First-principles data

[DD-RSH-CAM] PbNa2I4 (Cmmm), (001) biaxial strain, ε = +2.4%: calculated smallest direct gap = 4.726 eV
[WC] Cd3Pt (P4/mmm): density of states within about 0.2 eV of the Fermi level = 0.331 states/eV per atom
[r2SCAN] ZrRu2Si2 (I4/mmm): density of states within about 0.2 eV of the Fermi level = 0.342 states/eV per atom, Drude plasma energy (mean over directions) = 5.146 eV, Drude plasma energy (in the basal plane) = 4.519 eV, Drude plasma energy (along c) = 6.212 eV, resistivity times mean free path, ρλ (mean over directions) = 13.34 10⁻¹⁶ Ω m², resistivity times mean free path, ρλ (in the basal plane) = 16.14 10⁻¹⁶ Ω m²
[r2SCAN] Ag3AuSe2 (R32), +2% uniaxial strain along [11-20], other dimensions held: energy relative to the unstrained cell = 1.771 meV/atom, uniaxial stress, positive in tension = 1.269 GPa